First-principles data

ScAl3N4 in Pm, no. 6; DD-RSH-CAM; calculated E_g 5.47 eV
FeC2N2S2 in C2/m; r2SCAN+rVV10 (remark: not the ground state); E_form 0.06 eV per atom
Ga4B2PSb5 in P3m1, no. 156; r2SCAN meta-GGA (remark: without LO-TO splitting); ω_max(Γ) 566 cm⁻¹
In2Te in R-3m; r2SCAN meta-GGA; lattice parameter a 4.319 angstrom; lattice parameter c 34.81 angstrom; theoretical density 6.329 g/cc; mean nearest-neighbor separation 3.111 angstrom; shortest center-to-vertex distance in the In coordination polyhedron 3.076 angstrom; distance from indium to the furthest atom in its first coordination sphere 3.256 angstrom; vs measured: In2Te (phase not stated): density 6.47 g/cm³